BaSnZr2O6 in Pmm2, -2.4% biaxial strain in the (010) plane by r2SCAN => computed E_g^dir 3.435 eV
FeTeSe in Pmn21, -1.5% uniaxial strain along [010] by B3LYP => computed E_g^dir 2.024 eV
CaMg2PBi in P3m1 by HSE06@PBE => computed E_g^dir 1.264 eV
Zn2GaAl3O8 in Cm, -1% uniaxial strain along [001] by HSE06@PBE => computed E_g^dir 4.050 eV
calcite-type ScBO3 in R-3c, +3.6% shear strain between [0001] and [1-100] by HSEsol => computed E_g^dir 6.277 eV
SnPbO2, 2D slab, +0.5% uniaxial strain in its plane, at right angles to a shortest lattice vector by HSE06 => computed E_g^dir 3.398 eV
GeZrO4 in R-3m by HSE06@PBE => computed E_g^dir 3.625 eV
InTaO4 in Cmmm, on the lattice of InVO4 by mBJ => computed E_g^dir 4.188 eV
ordered In0.5Al0.5P0.5Sb0.5 in Pmm2, +1% biaxial strain in the (001) plane by HSE06 => computed E_g^dir 0.748 eV
ordered Sn0.5Si0.5O2 in P2, +1.6% biaxial strain in the (010) plane by r2SCAN => computed E_g^dir 2.759 eV
SnPtSe2S2, sheet, +4.5% biaxial strain in its plane by HSE06@PBE => computed E_g^dir 1.913 eV
AlCuSiSe4 in I-4, +3% biaxial strain in the (001) plane by rSCAN => computed E_g^dir 1.859 eV
ordered Sc0.5In0.5N in P4/mmm by GW (G0W0@PBE) => computed E_g^dir 1.555 eV
3R-tungsten disulfide in R3m, -3% biaxial strain in the (0001) plane by LDA => computed E_g^dir 2.140 eV; vs experiment: unstrained WS2 (3R, R3m): smallest direct gap = 2.06 eV (77 K, A exciton transition energy, exciton binding not added)
α-sodium hydroxide by HSE06 => computed E_g^dir 4.522 eV
SnZrTi2O8 in P-4m2 by r2SCAN => computed E_g^dir 2.989 eV
ZrGe2SiO8 in C2, +1.5% biaxial strain in the (001) plane by HSE06@PBE => computed E_g^dir 6.304 eV
BaCuSF (barium copper sulfur fluoride) in P4/nmm, on the lattice of BaCuSeF by HSE06 => computed E_g^dir 2.733 eV; vs experiment: BaCuSF (P4/nmm): band gap = 3.2 eV (298 K, bulk, undoped)
AlIn2BN4 in Pm by PBE0@PBE => computed E_g^dir 2.437 eV
ordered Rb0.5Li0.5Ta0.5Nb0.5O3 in R3, on the lattice of KLiTaNbO6 by PW91 => computed E_g^dir 2.502 eV
BaTiO3 (barium titanate) in Pm-3m, on the lattice of PbTiO3 by HSEsol => computed E_g^dir 3.187 eV; vs experiment: unstrained BaTiO3 (Pm-3m): band gap = 3.41 eV (thermal gap from high-temperature equilibrium conductivity (above 600 C), conductivity minimum vs PO2)
Ga2InP3 in I-4m2, -2.4% uniaxial strain along [100] by r2SCAN => computed E_g^dir 1.549 eV
MgScAlO4 in R3m by PBEsol => computed E_g^dir 3.209 eV
Ba3Hf2ZrO9 in P-3m1 by PBE => computed E_g^dir 3.660 eV